First-principles data

InScZnSe3 (P21/m)
functional: r²SCAN+rVV10 shifted to the HSE06 gap
long-wavelength index of refraction: 2.85
ε_inf: 8.12
real part of the complex refractive index at 589 nm: 3.25
double refraction at long wavelengths: 0.065
birefringence (λ = 589 nm): 0.076
E_onset (direct absorption, α = 1/μm): 2.30 eV

C8H4N8 (P21)
functional: r²SCAN+rVV10 shifted to the HSE06 gap
long-wavelength index of refraction: 1.92
ε_inf: 3.68
real part of the complex refractive index at 589 nm: 2.00
double refraction at long wavelengths: 0.339
birefringence (λ = 589 nm): 0.389
Abbe coefficient: 15

K2Li2SiO4 (P-1)
functional: r²SCAN shifted to the HSE06 gap
long-wavelength index of refraction: 1.58
ε_inf: 2.48
real part of the complex refractive index at 589 nm: 1.59
double refraction at long wavelengths: 0.019
birefringence (λ = 589 nm): 0.020
Abbe coefficient: 63

C10H10ClFN2OS (P-1)
functional: r²SCAN+rVV10 shifted to the HSE06 gap
long-wavelength index of refraction: 1.82
ε_inf: 3.29
real part of the complex refractive index at 589 nm: 1.88
double refraction at long wavelengths: 0.394
birefringence (λ = 589 nm): 0.471
Abbe coefficient: 16

Cu3As4O6F6 (Cm)
functional: r²SCAN shifted to the HSE06 gap
long-wavelength index of refraction: 1.89
ε_inf: 3.55
real part of the complex refractive index at 589 nm: 1.96
double refraction at long wavelengths: 0.075
birefringence (λ = 589 nm): 0.124
Abbe coefficient: 13

Li6NaSbO6 (R-3m)
functional: r²SCAN shifted to the HSE06 gap
long-wavelength index of refraction: 1.69
ε_inf: 2.87
real part of the complex refractive index at 589 nm: 1.72
double refraction at long wavelengths: 0.017
birefringence (λ = 589 nm): 0.018
Abbe coefficient: 44

double perovskite ScCa2SbO6
functional: r²SCAN shifted to the HSE06 gap
long-wavelength index of refraction: 1.90
ε_inf: 3.60
real part of the complex refractive index at 589 nm: 1.93
double refraction at long wavelengths: 0.011
birefringence (λ = 589 nm): 0.012
Abbe coefficient: 46

Sr3O5H4 (P-3m1)
functional: r²SCAN+rVV10 shifted to the HSE06 gap
long-wavelength index of refraction: 1.62
ε_inf: 2.63
real part of the complex refractive index at 589 nm: 1.64
double refraction at long wavelengths: 0.017
birefringence (λ = 589 nm): 0.022
Abbe coefficient: 47

MgCr2Sb2P4O16 (P-1)
functional: r²SCAN+U shifted to the HSE06 gap
long-wavelength index of refraction: 1.75
ε_inf: 3.05
real part of the complex refractive index at 589 nm: 1.78
double refraction at long wavelengths: 0.074
birefringence (λ = 589 nm): 0.084
Abbe coefficient: 35

YFr3F7 (Cm)
functional: r²SCAN shifted to the HSE06 gap
long-wavelength index of refraction: 1.54
ε_inf: 2.37
real part of the complex refractive index at 589 nm: 1.57
double refraction at long wavelengths: 0.087
birefringence (λ = 589 nm): 0.111
Abbe coefficient: 18

CeSe2S (P21/m)
functional: r²SCAN+rVV10 shifted to the HSE06 gap
long-wavelength index of refraction: 3.03
ε_inf: 9.16
real part of the complex refractive index at 589 nm: 3.47
double refraction at long wavelengths: 0.292
birefringence (λ = 589 nm): 0.578
E_onset (direct absorption, α = 1/μm): 1.57 eV

ZnBa2SbP (P21/m)
functional: r²SCAN+rVV10 shifted to the HSE06 gap
long-wavelength index of refraction: 3.04
ε_inf: 9.22
real part of the complex refractive index at 589 nm: 3.69
double refraction at long wavelengths: 0.551
birefringence (λ = 589 nm): 0.873
E_onset (direct absorption, α = 1/μm): 1.41 eV